Computed values

Q: What does ωB97X-D3(BJ) give for the reactant complex of the gas-phase protolysis Ti(N(CH3)2)2Cl2 + N2H4 → Ti(N(CH3)2)2(NH2NH)Cl + HCl (singlet state)?
A: The distance between the Ti and Cl atoms whose bond is broken in the reaction is 2.31 Å, the Mayer bond order (MBO) of the Ti–Cl bond cleaved during the reaction is 0.93, the distance between the H and N atoms whose bond is broken in the reaction is 1.02 Å, the Mayer bond order (MBO) of the H–N bond cleaved during the reaction is 0.98, the r(Ti–N) for the bond made in the reaction is 2.36 Å and the MBO of the Ti–N bond that forms in the reaction is 0.34.

Q: What does optB88-vdW on rev-vdW-DF2 geometries give for an ordered monolayer of the phosphonic acid C6H7O3P (R-PO(OH)2 → RPO3H* + ½ H2, R = phenyl) on uncoated NiAl(110) substrate (grafting density 3.46 molecules/nm², 2 per simulation cell) (remark: not checked against measurements)?
A: The grafting energy per molecule from the vapour onto the ungrafted surface (favourable when negative) is -2.88 eV.

Task: estimate the r²SCAN+rVV10 result for a single Os adatom on W(100) (remark: the slab's magnetism may be an artefact).
Answer: energy change on swapping places with a surface atom 0.285 eV

Q: What does PBE0-D3(BJ)/SMD//B3LYP-D4 give for the OH⁻-induced splitting of the Si–N bond of the water-solvated silicon nitride cluster Si(OH)3-NHSiF3 (3 extra explicit H2O, [etchant] = 1 M, associative pathway) (remark: this method missed its lab check)?
A: The G_rel of the reactant complex (RC) at 25 °C, with the infinitely separated reactants set to zero is -25.4 kJ/mol, the Gibbs free energy of the first transition state (Si-O bond formation and H transfer) relative to the separated reactants at 25 °C is 40.9 kJ/mol, the free energy ΔG of the reaction intermediate referenced to infinitely separated reactants (adduct, 25 °C) is 9.6 kJ/mol and the relative free energy of the product complex (PC) at 25 °C, with the sum of the isolated reactants set to zero is -33.9 kJ/mol.

Task: estimate the optB88-vdW//rev-vdW-DF2 result for H2* → 2 H* on silicon-terminated tetragonal WSi2(112) precovered with 8.0 chlorine atoms per square nanometre (slab area 1.24 × 10⁻¹⁴ cm² per cell) (remark: the same calculation in rev-vdW-DF2 missed its lab check on clean surfaces' barriers; the layer has a lower arrangement that the search missed; the surface itself rearranges; may include a further rebuilding of the surface; the saddle is mainly another motion than the bond's breaking).
Answer: transition-state energy relative to the gas-phase reactant 0.68 eV

Task: estimate the HSE06 on r²SCAN geometries result for an O atom (bonded to 1 In and 3 Zn; 2.96 Å from the defect) at an O vacancy holding two H (charge +2; as one H on metal and a hydroxyl; the missing O was bonded to 2 In, 1 Ga and 1 Zn; nearest metals In at 2.2 Å, Zn at 2.2 Å, In at 2.3 Å, Ga at 2.3 Å and In at 3.4 Å) in In-Ga-Zn oxide (amorphous, 5:1:3 metal atomic ratio) (remark: such values missed their lab check; a learned potential made the glass).
Answer: C_Q (e²qQ/h) of ¹⁷O -1.67 MHz

Q: What does PBEsol on HSE06 geometries give for Zr on Hf's site next to interstitial O in monoclinic HfO2 (space group P21/c) (charge -1, spin 1/2, about C1 symmetry, nucleus: Hf with 8 O at 2.06 to 2.31 Å, 2.1 Å from the atom with the most spin) (remark: this charge is never the stable one; the isotropic part lacks core polarization)?
A: The ¹⁷⁷Hf isotropic hyperfine parameter a_iso is -20.8 MHz and the axial part (A∥ − A_iso)/2 of the ¹⁷⁷Hf hyperfine tensor is -0.50 MHz.

Task: estimate the LAK on r²SCAN geometries result for an In atom (bonded to 5 O; 3.60 Å from the defect) at interstitial H (charge -1; as a hydroxyl; nearest metals In at 2.6 Å, In at 2.8 Å, In at 2.8 Å, In at 2.8 Å and Ga at 2.8 Å) in amorphous In-Ga-O with In:Ga = 2:1 (remark: such values missed their lab check, which had only other elements; a learned potential made the glass; metals trap two of the electrons, and in HSE06 such forms are almost never as stable as charge +1; includes a lasting rearrangement of the glass).
Answer: QCC C_Q for In-115 -108 MHz